DFT results

Calculations on GaAl3BAs5 (space group R3m) with hybrid DFT (HSE06) yield a volume per atom of 21.1 Å³ per atom.
Calculations on TaIr2Cu (space group I4/mmm, no. 139) with DFT (r2SCAN) yield a ρλ perpendicular to the c-axis of 13.74 10⁻¹⁶ Ω m² and a product of resistivity and electron mean free path along the c direction of 6.277 10⁻¹⁶ Ω m².
Calculations on Ta4CO (space group C2/m, no. 12) with DFT-PBEsol yield a Debye temperature from elastic constants of 343.9 K.
With DFT-PBEsol, we obtain for Cu2InGaO4 (space group Pmma, no. 51) a volume per atom of 12.3 Å³ per atom.
Calculations on W3MoO8 (space group Pmm2, no. 25) with r2SCAN+D3(BJ) yield a me* of 0.62 m₀.
Calculations on Zn2HfSnO6 (space group R3) with DFT-PBEsol (remark: without LO-TO splitting) yield a top zone-centre optical mode of 644 cm^-1.
With DFT-PBEsol, we obtain for SrCaGaSbO6 (space group I-4, no. 82) (remark: doubtful) an orientationally averaged effective hole mass (harmonic average) of 1.470 m₀.
Calculations on PdCu2 (space group C2/m) (at 4 GPa) with r2SCAN+D3(BJ) yield a volume per atom of 12.2 Å³ per atom.